With PBEsol, we obtain for In substituting for Sn (site 6 of 7) in Sn7Ge2Si5 (Imm2) (1 in 14) (remark: doubtful: it relaxed to a cell whose proportions differ from the given one's by over 8%) a substitution energy E$_{sub}$ of 0.12 eV.
Calculations on a (100) slab of WMnNi$_{2}$ (I4/mmm) (5.3 Å thick film) with PBEsol yield a WF of 4.58 eV.
Calculations on RbHgTlCl$_{6}$ (P312) with MACE-MPA-0 (machine-learned potential) yield an E$_{form}$ of -1.09 eV per atom.
With LDA, we obtain for a (101) slab of Hg$_{2}$SiS$_{4}$ (I$\bar{4}$2m) (15.1 Å thick film) (remark: doubtful: it includes the strain energy of another functional's geometry) a specific surface energy of 0.28 J m-2.
With LDA, we obtain for Sr$_{5}$Ga$_{2}$Al$_{3}$Sn (P$\bar{6}$m2) a N(E) within ~0.4 eV of E$_{F}$ of 0.399 states/eV per atom.
With r²SCAN, we obtain for SrCaMg$_{4}$Ag$_{2}$ (Pmm2) a ρ of 3.510 g cm⁻³, an average nearest-neighbour interatomic distance of 2.996 Å, a unit-cell edge length a of 4.837 Å, a b-axis length of 6.197 Å, a c lattice constant of 6.956 Å and an average bond length from Ag to its 6 closest atoms of 2.901 Å.
Calculations on the point defect V$_\text{O}^{×}$ (site 1 of 3) in CaRuPb$_{2}$O$_{6}$ (P2$_{1}$/c) (40-atom supercell, referenced to the pure elements) with PBEsol yield a defect formation enthalpy ΔH$_{f}$ of 2.74 eV.
With r²SCAN, we obtain for a neutral Pb-on-Se antisite (site 4 of 4) in MgPb2Se3 (P-3m1) (48-atom cell) a mean outward displacement of first-shell atoms from the defect site of 0.145 Å and a maximum host-atom displacement of 0.160 Å.
With optB86b-vdW+U, we obtain for the point defect Cu$_\text{Ge}$ in ilmenite-type ZnGeO$_{3}$ (R$\bar{3}$) (1-in-8 replacement) a calculated largest gap near E$_{F}$ of 1.726 eV and a calculated HOMO-LUMO energy gap ΔE$_{HL}$ of 0.000 eV.
Calculations on tetragonal NbVGe₂Sb₂ (#99) with r²SCAN yield a unit-cell edge length a of 3.682 Å, a c lattice constant of 8.056 Å, a ρ of 8.096 g cm⁻³, an average nearest-neighbour interatomic distance of 2.713 Å and an average bond length from V to its 9 closest atoms of 2.753 Å.
Calculations on La2Cu2AsP (C2/m) with r²SCAN yield an average bond length from P to its 3 closest atoms of 2.308 Å and an average bond length from As to its 3 closest atoms of 2.412 Å.
Calculations on the point defect Ru$_\text{Ti}^{×}$ in Ti$_{2}$RuB$_{2}$ (P4/mbm) (30-atom host supercell) with r2SCAN+SOC yield a N(E) within ~0.4 eV of E$_{F}$ of 0.382 states/eV per atom.
With r²SCAN, we obtain for a (100) slab of tetragonal TlS (I4/mcm) (11.5 Å thick film) a specific surface energy of 0.21 J m-2.
Calculations on a (001) film of CoSe2 (about 10 Å thick) with WC yield a N(E) within ~0.2 eV of E$_{F}$ of 0.765 states/eV per atom.
Calculations on the point defect In$_\text{Si}$ in CdSiAs$_{2}$ (P$\bar{4}$m2) (1-in-8 replacement) with SOGGA yield a substitution energy E$_{sub}$ of -0.39 eV.
Calculations on BaCdCu$_{4}$O$_{6}$ (C2/m) with r²SCAN yield an E$_{form}$ of -1.11 eV per atom.